DFT results

According to PBE+D3(BJ), triclinic TiBrCl₃ in P1, #1 (remark: doubtful) has a harmonic mean of the directional hole effective masses of 1.978 m0. According to r2SCAN, a neutral tantalum vacancy (7-fold site) in orthorhombic Ta₃B₄ in Immm, #71 (35-atom simulation cell) has a mean radial displacement of the defect's first coordination shell (positive outward) of -0.034 Å and a greatest distance moved by any host atom of 0.079 Å. At the r2SCAN level, tetragonal LaScNb₂O₈ in I4̄, #82 shows a density ρ of 5.506 g/cm^3, a mean nearest-neighbour (NN) spacing of 1.954 Å, a lattice constant a of 5.216 Å, a cell length c of 11.04 Å and an average distance between Nb and its 4 nearest neighbours of 1.875 Å. At the BLYP level, a neutral zinc vacancy (site 1 of 2) in trigonal CdHgZnS₃ in P3m1, #156 (36-atom simulation cell) (remark: doubtful: the moment doesn't fit the electron count, so bands are partly filled on this k-mesh) shows a total magnetization of the cell of 1.414 μB and a maximum site-projected spin moment of 0.185 μB. According to r2SCAN, rhombohedral zinc silicon nitride in R3m, #160 has a computed band-gap energy of 1.1 eV. At the r²SCAN+D3(BJ) level, Na6SbPS8 in P-4 shows a harmonic mean of the directional hole effective masses of 1.190 m0. At the r2SCAN level, the (100) orthorhombic TaWMoSi₆ surface in Fmm2, #42 (slab thickness = 4.6 Å) shows a mean nearest-neighbour (NN) spacing of 2.531 Å, a geometric slab thickness excluding atomic radii of 2.647 Å and a closest atom–atom distance of 2.473 Å. At the r²SCAN+rVV10 level, Y substituting for Sr in tetragonal SrC2 in I4/mmm (1 in 8) shows a ΔE_sub of -0.3 eV.